Computed values

r2SCAN run on YPtAs [P63/mmc] finished: Y 4d partial density of states at the Fermi level per eV per Y atom = 0.37, Pt 5d partial density of states at the Fermi level per eV per Pt atom = 0.085, As 4s partial density of states at the Fermi level per eV per As atom = 0.010, As 4p partial density of states at the Fermi level per eV per As atom = 0.096
r2SCAN run on CaPt6Al12 [R-3m] finished: Ca 3d partial density of states at the Fermi level per eV per Ca atom = 0.099, Pt 5d partial density of states at the Fermi level per eV per Pt atom = 0.079, Al 3p partial density of states at the Fermi level per eV per Al atom = 0.13
r2SCAN+U run on Bi3NiMn2O9 [C2/c] finished: Bi 6s partial density of states at the Fermi level per eV per Bi atom = 0.002, Bi 6p partial density of states at the Fermi level per eV per Bi atom = 0.005, Ni 3d partial density of states at the Fermi level per eV per Ni atom = 0.042, Mn 3d partial density of states at the Fermi level per eV per Mn atom = 0.22, O 2p partial density of states at the Fermi level per eV per O atom = 0.057
r2SCAN run on GdFe2AsN [Cmcm] finished: Gd 5d partial density of states at the Fermi level per eV per Gd atom = 0.21, Gd 4f partial density of states at the Fermi level per eV per Gd atom = 0.037, Fe 3d partial density of states at the Fermi level per eV per Fe atom = 0.51, As 4s partial density of states at the Fermi level per eV per As atom = 0.010, As 4p partial density of states at the Fermi level per eV per As atom = 0.062, N 2p partial density of states at the Fermi level per eV per N atom = 0.071
r2SCAN run on Cu2AgAu3 [P4/mmm] finished: Cu 3d partial density of states at the Fermi level per eV per Cu atom = 0.094, Ag 4d partial density of states at the Fermi level per eV per Ag atom = 0.038, Au 5d partial density of states at the Fermi level per eV per Au atom = 0.087
r2SCAN run on tetragonal PdO [P42/mmc] finished: Pd 4d partial density of states at the Fermi level per eV per Pd atom = 0.27, O 2p partial density of states at the Fermi level per eV per O atom = 0.069
r2SCAN run on CaAl [Cmcm] finished: Ca 3d partial density of states at the Fermi level per eV per Ca atom = 0.36, Al 3p partial density of states at the Fermi level per eV per Al atom = 0.44
r2SCAN run on TiNiSi-type ScRuSi finished: Sc 3d partial density of states at the Fermi level per eV per Sc atom = 0.90, Ru 4d partial density of states at the Fermi level per eV per Ru atom = 0.80, Si 3p partial density of states at the Fermi level per eV per Si atom = 0.52
r2SCAN run on Ti2V4Si3C3 [C2/c] finished: Ti 3d partial density of states at the Fermi level per eV per Ti atom = 0.62, V 3d partial density of states at the Fermi level per eV per V atom = 1.07, Si 3p partial density of states at the Fermi level per eV per Si atom = 0.15, C 2p partial density of states at the Fermi level per eV per C atom = 0.052
r2SCAN run on LaAuIn [P-62m] finished: La 5d partial density of states at the Fermi level per eV per La atom = 0.62, La 4f partial density of states at the Fermi level per eV per La atom = 0.063, Au 5d partial density of states at the Fermi level per eV per Au atom = 0.051, In 5s partial density of states at the Fermi level per eV per In atom = 0.023, In 5p partial density of states at the Fermi level per eV per In atom = 0.35
r2SCAN+rVV10 run on AuSn3Te4 [R3m] finished: Au 5d partial density of states at the Fermi level per eV per Au atom = 0.24, Sn 5s partial density of states at the Fermi level per eV per Sn atom = 0.17, Sn 5p partial density of states at the Fermi level per eV per Sn atom = 0.091, Te 5s partial density of states at the Fermi level per eV per Te atom = 0.008, Te 5p partial density of states at the Fermi level per eV per Te atom = 0.44
r2SCAN run on Ag2Zn3Al [C2/c] finished: Ag 4d partial density of states at the Fermi level per eV per Ag atom = 0.043, Zn 3d partial density of states at the Fermi level per eV per Zn atom = 0.007, Al 3p partial density of states at the Fermi level per eV per Al atom = 0.35
r2SCAN run on CoPt2 [Cm] finished: Co 3d partial density of states at the Fermi level per eV per Co atom = 0.89, Pt 5d partial density of states at the Fermi level per eV per Pt atom = 0.55
r2SCAN run on Mn3Co4Sb [I4/mmm] finished: Mn 3d partial density of states at the Fermi level per eV per Mn atom = 0.41, Co 3d partial density of states at the Fermi level per eV per Co atom = 0.38, Sb 5s partial density of states at the Fermi level per eV per Sb atom = 0.039, Sb 5p partial density of states at the Fermi level per eV per Sb atom = 0.11
r2SCAN run on Y3Cu2Al [P4/mmm] finished: Y 4d partial density of states at the Fermi level per eV per Y atom = 0.83, Cu 3d partial density of states at the Fermi level per eV per Cu atom = 0.098, Al 3p partial density of states at the Fermi level per eV per Al atom = 0.31
r2SCAN run on CaLa2Ni [Cmcm] finished: Ca 3d partial density of states at the Fermi level per eV per Ca atom = 0.53, La 5d partial density of states at the Fermi level per eV per La atom = 0.87, La 4f partial density of states at the Fermi level per eV per La atom = 0.084, Ni 3d partial density of states at the Fermi level per eV per Ni atom = 0.29